Calculated properties

Within SevenNet-l3i5 (machine-learned potential), Ge2BiSb3Te8 (space group Cm) (+3% uniaxial strain along [010]) is found to have an average volume per atom of 31.2 Å³/atom.